Simulation summary

| Crystal | Case | Theory | Remark | Result |
|---|---|---|---|---|
| α-cristobalite SiO2(101) with 4.9 single silanols per nm² | loss peak (mostly the O-H stretch of OH bonded to Hf; the higher in wavenumber of 2 such) in the infrared difference spectrum (after less before, reacting groups only, field normal to the surface, 20 cm-1 line width) of the step Hf-O-H* + Zr(NMe2)4 → Hf-O-Zr(NMe2)3* + HNMe2 (earlier: HfCl4 binds at O-H and loses Cl as HCl, then H2O replaces the grafted group's Cl with OH, releasing HCl (three times)), 1.6 nm² cell | r²SCAN+rVV10 | not checked against measurements; the product may have lower forms | infrared intensity lost (per cell, as that of one line of the same height) 100 km/mol |
| Ti impurity at the coincidence-matched Rh(111)/Ta(110) (bcc) heterointerface | A = 0.75 nm² per solute, coincidence lattice of 6:5 surface meshes, azimuthal rotation 19.5°, Ta strained by -0.4% and -2.4% | PBEsol | not checked against measurements; an idealized interface, with no sites tried inside the Ta | segregation energy from a substitutional site in bulk Rh (negative if bound) (most stable site) 0.02 eV |